| Formula | Symmetry | Case | Theory | Remark | Result |
|---|---|---|---|---|---|
| monoclinic Mg3SSe2(010) surface | Cc, no. 9 | t_film = 12.4 Å | HSE06 | - | electron affinity 2.97 eV |
| MnNi3 | P63/mmc | (0001) surface, 4.0 Å film | r²SCAN+rVV10 | doubtful | density of states within about 0.2 eV of the Fermi level 0.787 states/eV per atom; spin polarisation near the Fermi level -40.97 % |